Simulation summary

* m-hafnium dioxide, F_O, charge -1, on the O site with 3 Hf at 2.04 to 2.14 Å, atom: Hf with 6 O at 2.07 to 2.28 Å and 1 F at 2.24 Å, 2.2 Å from the defect: r2SCAN ΔSCF (remark: such values missed their lab check, which had only other elements; the frozen core may make Hf's shifts 10 to 20% too large) initial-state Hf 4f binding-energy shift with respect to the pristine crystal -0.78 eV
* orthorhombic Hf0.5Zr0.5O2(100) on amorphous SiO2, Hf atom (bonded to 6 O at 2.10 to 2.34 Å and 1 Si at 2.83 Å; 1.9 Å from the defect's centre; 1.3 Å into the orthorhombic Hf0.5Zr0.5O2 from the interface) at an O vacancy (charge -1; spin moment 1 μB; 0.3 Å into the orthorhombic Hf0.5Zr0.5O2 from the interface) in a stack: PBEsol ΔSCF on HSE06 geometries (remark: atoms' shifts narrowly missed their lab check; one small model of the interface; the alloy is an ordered stand-in; the frozen core made Hf's shifts 21% too large in test molecules) initial-state contribution to the Hf 4f core-level shift relative to the same atom without the defect -0.45 eV, final-state contribution to the Hf 4f core-level shift relative to the same atom without the defect -0.60 eV